Mo(CH2CHCHCH2)3* dissociation to Mo(CH2CHCHCH2)2(CH2CHCCH2)* + H* on CH2CHCHCH2/Mo(110) with 1.7 CH2CHCHCH2 species/nm², simulation cell of 1.75 nm² in the surface plane
functional: rev-vdW-DF2
remark: this method missed its lab check on clean surfaces' barriers
forward activation barrier from the adsorbed reactant: 0.67 eV